Computed values

TiMn2Ga3(100) slab (space group Cmmm, No. 65), 5.7 Å thick by DFT (PBEsol) (remark: doubtful) -> mean nearest-neighbour distance 2.639 Å, distance between the top and bottom atomic planes of the slab 4.123 Å, separation of the closest pair of atoms 2.617 Å
AlBiSe (space group P2_1/m, No. 11), two-dimensional crystal, 2-layer stack by HSE06+D3 -> mean nearest-neighbour distance 2.538 Å, vertical height h between the lowest and highest atoms 9.341 Å, mean interlayer spacing ⟨d⟩ 6.166 Å
YAgS2, (001)-oriented film, about 12 Å thick, orientation given in the ordered crystal's axes, with selenium in place of the outermost sulfur by DFT (PBEsol) -> mean nearest-neighbour distance 2.617 Å, vertical height h between the lowest and highest atoms 10.88 Å, distance from a substituent to the closest unsubstituted atom of the slab 2.651 Å
La2AlSi, (110)-oriented film, about 10 Å thick, orientation given in the ordered crystal's axes, with cerium in place of the outermost lanthanum by DFT (PBEsol) -> mean nearest-neighbour distance 2.758 Å, vertical height h between the lowest and highest atoms 9.173 Å, distance from a substituent to the closest unsubstituted atom of the slab 2.874 Å
CaNiSi2(001) slab (space group Cmcm, No. 63), 7.8 Å thick by r2SCAN meta-GGA -> mean nearest-neighbour distance 2.484 Å, distance between the top and bottom atomic planes of the slab 6.078 Å, separation of the closest pair of atoms 2.267 Å
Ta4WMn5(110) slab (space group P4/mmm, No. 123), 8.5 Å thick by r2SCAN meta-GGA -> mean nearest-neighbour distance 2.527 Å, distance between the top and bottom atomic planes of the slab 6.508 Å, separation of the closest pair of atoms 2.399 Å
LaIrGe(11-20) slab (space group P6_3/mmc, No. 194), 4.3 Å thick by r2SCAN meta-GGA -> mean nearest-neighbour distance 2.593 Å, distance between the top and bottom atomic planes of the slab 3.085 Å, separation of the closest pair of atoms 2.403 Å
Ir3ZnGa2 (space group P4/mmm), (110) surface, 4.3 Å film by r2SCAN meta-GGA -> mean nearest-neighbour distance 2.604 Å, distance between the top and bottom atomic planes of the slab 2.435 Å, separation of the closest pair of atoms 2.591 Å